Simulation summary

MgTiPd [P4/nmm, #129], Ta_{Ti} center, substituted fraction x = 1/8 | vdW-DF-cx | DOS within ~0.4 eV of EF: 0.573 states/eV per atom
B8 aluminum arsenide, Cu_{Al} center, 16.7% Cu substitution | GGA-PBEsol | DOS within ~0.4 eV of EF: 0.379 states/eV per atom
LaW₁₇C₁₈ [R3m, #160] | HISS | DOS within ~0.4 eV of EF: 0.241 states/eV per atom
D019 WIr₃, Ag_{Ir} center, substituted fraction x = 1/18 | r²SCAN | DOS within ~0.4 eV of EF: 0.566 states/eV per atom
TiNb₂Mo₂Co [I4/mmm, #139] | optB88-vdW | DOS within ~0.4 eV of EF: 0.880 states/eV per atom
LiFePb₂O₆ [R3, #146] | r²SCAN (remark: doubtful: the cells may be in different spin or electronic states, so their differences needn't come from the stated change) | DOS within ~0.4 eV of EF: 0.114 states/eV per atom | spin polarization near EF: 98.27 % | largest single-site spin moment (m_max): 3.972 μ_B
Cu₈GaAl₂ [P-1, #2], Au_{Cu} center (site 3 of 4), substituted fraction x = 1/24 | HSE12 | DOS within ~0.4 eV of EF: 0.199 states/eV per atom
Ta₄ZnC₂P [P-6m2, #187], Ga_{Zn} center, substituted fraction x = 1/4 | WC | DOS within ~0.4 eV of EF: 0.326 states/eV per atom
Ta2Co [I4/mcm], Cd substituting for Ta, 1 in 16 | r2SCAN+SOC | DOS within ~0.4 eV of EF: 0.874 states/eV per atom
Hf₅Ti₂C₇ [P-1, #2], Ti_{Hf}× center (site 1 of 3), 42-atom host supercell | r²SCAN | DOS within ~0.4 eV of EF: 0.134 states/eV per atom
BaMg2PtSi [I4mm], neutral Mg vacancy, 25-atom cell | r2SCAN+SOC (remark: doubtful: the average over energy may be far from the value at the Fermi level itself, and can even change the other way) | DOS within ~0.4 eV of EF: 0.477 states/eV per atom
SrMg₈Zn₄ [I4/mmm, #139] | GGA-PBEsol | DOS within ~0.4 eV of EF: 0.404 states/eV per atom